DFT results

Within vdW-DF-C09, GaAlNP (Pmn2$_{1}$) (remark: doubtful: it includes the strain energy of another functional's geometry) is found to have a formation energy of -0.55 eV/atom.

CrRu$_{2}$In (R$\bar{3}$m) was studied in optB86b-vdW (remark: not the ground state; doubtful: it includes the strain energy of another functional's geometry), where its formation energy equals 0.21 eV/atom.

Within WC, Mg$_{2}$WCu$_{3}$ (P4/mmm) (remark: doubtful: it includes the strain energy of another functional's geometry) is found to have a formation energy of 0.11 eV/atom.

Within SevenNet-0 (machine-learned potential), W$_{2}$TaMo$_{3}$ (P2/m) is found to have a formation energy of -0.14 eV/atom.

Na2Cu2SeTe (P-6m2) was studied in r2SCAN, where its formation energy equals -0.65 eV/atom.

Within optB88-vdW, Ag$_{10}$InSn (C2/m) (remark: doubtful: it includes the strain energy of another functional's geometry) is found to have a formation energy of 0.03 eV/atom.

KLiB$_{2}$O$_{4}$ (I$\bar{4}$) was studied in LDA (remark: doubtful: it includes the strain energy of another functional's geometry), where its formation energy equals -2.46 eV/atom.

La2AuCuGe2 (P-6m2) was studied in SOGGA, where its formation energy equals -0.77 eV/atom.

Sc$_{2}$InN$_{3}$ (P2$_{1}$/m) was studied in LDA (remark: doubtful: it includes the strain energy of another functional's geometry), where its formation energy equals -1.53 eV/atom.

Within HSE06, Zr$_{6}$GaGe (P$\bar{6}$m2) (remark: doubtful: it includes the strain energy of another functional's geometry) is found to have a formation energy of -0.36 eV/atom.

HfW2S6 (P-31m) was studied in optPBE-vdW, where its formation energy equals -0.96 eV/atom.

SrLa$_{2}$O$_{2}$F$_{4}$ (I4/mmm) was studied in r2SCAN, where its formation energy equals -4.07 eV/atom.

TiPtZn (P$\bar{3}$m1) was studied in MACE-MPA-0 (machine-learned potential), where its formation energy equals -0.72 eV/atom.

TaZnGaGe (I$\bar{4}$m2) was studied in HSE06, where its formation energy equals -0.10 eV/atom.

GeAsSe (Pnna) was studied in BEEF-vdW, where its formation energy equals -0.18 eV/atom.

NbGa (Cmmm) was studied in r2SCAN, where its formation energy equals -0.30 eV/atom.

TaWTi2S8 (P3m1) was studied in HSE06+D3(BJ), where its formation energy equals -1.27 eV/atom.

Within PBEsol, TaRuCu (I4mm) is found to have a formation energy of -0.15 eV/atom.

Within LDA, Pb$_{2}$C (I$\bar{4}$m2) is found to have a formation energy of 1.10 eV/atom.

Ti$_{2}$Cr$_{2}$CN (Imma) was studied in r2SCAN+rVV10, where its formation energy equals -0.93 eV/atom.

PbSnSSe (Cm) was studied in vdW-DF3-opt1, where its formation energy equals -0.54 eV/atom.

Y$_{2}$W$_{2}$O$_{9}$ (P$\bar{1}$) was studied in r2SCAN (remark: doubtful: it includes the strain energy of another functional's geometry), where its formation energy equals -3.00 eV/atom.

Within PET-OMAD-S (machine-learned potential), ordered Mg$_{0.6}$Hg$_{0.4}$Se (R3m) is found to have a formation energy of -0.80 eV/atom.

CsLiS (P$\bar{6}$m2) was studied in r2SCAN, where its formation energy equals -1.33 eV/atom.